Q: What does RPBE on rescaled rev-vdW-DF2 geometries give for B substituting for one Ti atom 4.6 Å beneath the Si/Ti-terminated (131) surface of C54 TiSi2 (a < b < c setting, B relaxes off-site) (remark: the same calculation in rev-vdW-DF2 missed its lab check on pure metals; metastable, as the impurity lies lower away from the site)?
A: The substitution energy E_sub with BH3 gas minus 3/2 H2 as the B reservoir and solid Ti as the Ti reservoir is 3.72 eV.

Task: estimate the r2SCAN+rVV10 on rescaled rev-vdW-DF2 geometries result for one As atom filling a monovacancy 4.4 Å beneath the Ir(111) surface (remark: the same calculation in rev-vdW-DF2 missed its lab check on pure metals).
Answer: substitution energy E_sub with AsH3 gas minus 3/2 H2 as the As reservoir and solid Ir as the Ir reservoir 1.01 eV

Task: estimate the RPBE on rescaled rev-vdW-DF2 geometries result for Ag_Mo in MoSi2(112) (tetragonal, Si-terminated, site depth 5.0 Å) (remark: the same calculation in rev-vdW-DF2 missed its lab check on pure metals).
Answer: formation energy of substitutional Ag on the Mo site (referenced to the elemental solids) 3.73 eV

Q: What does BEEF-vdW on rescaled rev-vdW-DF2 geometries give for Mn in place of one Mo atom 2.1 Å below the Mo(110) surface (remark: the same calculation in rev-vdW-DF2 missed its lab check on pure metals)?
A: The E_f(Mn_Mo) referenced to a free Mn atom and solid Mo is -2.93 eV and the energy of the impurity at this site relative to the same kind of site 4.4 Å deep (negative means more stable here) is -0.05 eV.

Q: What does rev-vdW-DF2 give for the H_Al defect 4.4 Å beneath the Al/Ir-terminated (110) surface of IrAl (H sits at the side of the vacancy, whose formation is included) (remark: this method missed its lab check on pure metals)?
A: The substitution energy (H taken from gaseous ½ H2, Al returned to solid Al) is 2.80 eV.

Task: estimate the rev-vdW-DF2 result for Pt in place of one Ni atom 4.4 Å below the Ni-terminated δ-Ni2Si(100) surface (axes b < a < c) (remark: this method missed its lab check on pure metals; the clean slab may be magnetic).
Answer: substitution energy ΔE_sub (Pt source: solid Pt, Ni sink: bulk ferromagnetic Ni) 0.01 eV

Task: estimate the rev-vdW-DF2 result for O substituting for one Si atom at a depth of 2.5 Å in Si-terminated tetragonal WSi2(112) (remark: this method missed its lab check on pure metals; metastable, as a structure with a displaced host atom lies over 1 eV lower).
Answer: O-for-Si substitutional energy with μ(O) = E(H2O, gas) − E(H2, gas) and μ(Si) = E(solid Si) per atom 2.95 eV and energy of the impurity at this site relative to the same kind of site 4.4 Å deep (negative means more stable here) -0.35 eV

Q: What does BEEF-vdW on rescaled rev-vdW-DF2 geometries give for F-doped stepped Rh(211) (one dopant atom on the Rh site 4.5 Å below the surface) (remark: the same calculation in rev-vdW-DF2 missed its lab check on pure metals)?
A: The substitutional formation energy E_f (μ_F from gaseous HF minus 1/2 H2, μ_Rh from bulk solid Rh) is 3.50 eV.

Task: estimate the RPBE on rescaled rev-vdW-DF2 geometries result for arsenic incorporated at one Al lattice site 1.1 Å beneath the Al3Ti(110) surface (Al-terminated) (remark: the same calculation in rev-vdW-DF2 missed its lab check on pure metals).
Answer: substitution energy E_sub with AsH3 gas minus 3/2 H2 as the As reservoir and solid Al as the Al reservoir -0.74 eV and energy of the impurity at this site relative to the same kind of site 4.0 Å deep (negative means more stable here) -0.12 eV

Task: estimate the rev-vdW-DF2 result for As substituting for one Si atom at a depth of 5.0 Å in Ni/Si-terminated NiSi(010) (c > a > b cell setting) (remark: this method missed its lab check on pure metals).
Answer: substitution energy E_sub with AsH3 gas minus 3/2 H2 as the As reservoir and solid Si as the Si reservoir -0.12 eV

Q: What does rev-vdW-DF2 give for F in place of one Ta atom 0.6 Å below the N-terminated ε-TaN(10-11) surface (F relaxes off the site) (remark: this method missed its lab check on pure metals; metastable, as the impurity lies over 1 eV lower away from the site)?
A: The substitutional formation energy E_f (μ_F from gaseous HF minus 1/2 H2, μ_Ta from bulk solid Ta) is 0.35 eV.

Task: estimate the RPBE on rescaled rev-vdW-DF2 geometries result for Ru/Si-terminated CsCl-type RuSi(110) with one Ru atom replaced by Zn at a depth of 2.2 Å (remark: the same calculation in rev-vdW-DF2 missed its lab check on pure metals).
Answer: formation energy of substitutional Zn on the Ru site (referenced to the elemental solids) 2.12 eV and energy of the impurity at this site relative to the same kind of site 4.2 Å deep (negative means more stable here) -0.66 eV

Q: What does r2SCAN give for an Li atom occupying an Ta site in amorphous Ta36Si14N50 (sample mean, one value per site) (remark: not checked against measurements; a learned potential made the glass; only 1 site gave a value)?
A: The ΔE_sub, reference: bulk Li, bulk Ta is -0.47 eV.

Q: What does rev-vdW-DF2 give for P in place of one Ti atom 1.1 Å below the Si/Ti-terminated Ti5Si3(0001) surface (P relaxes off the site) (remark: this method missed its lab check on pure metals; not fully relaxed)?
A: The substitution energy E_sub with PH3 gas minus 3/2 H2 as the P reservoir and solid Ti as the Ti reservoir is 1.40 eV and the energy of the impurity at this site relative to the same kind of site 3.8 Å deep (negative means more stable here) is -0.17 eV.

Task: estimate the r2SCAN+rVV10 on rescaled rev-vdW-DF2 geometries result for Ta in place of one Ru atom 0.7 Å below the Ru(10-10) surface (remark: the same calculation in rev-vdW-DF2 missed its lab check on pure metals).
Answer: formation energy of substitutional Ta on the Ru site (referenced to the elemental solids) -1.29 eV and energy of the impurity at this site relative to the same kind of site 4.6 Å deep (negative means more stable here) -0.50 eV

Q: What does BEEF-vdW on rescaled rev-vdW-DF2 geometries give for Ru substituting for one Si atom at a depth of 3.8 Å in Co/Si-terminated CoSi2(110) (remark: the same calculation in rev-vdW-DF2 missed its lab check on pure metals)?
A: The formation energy of substitutional Ru on the Si site (referenced to the elemental solids) is 0.81 eV.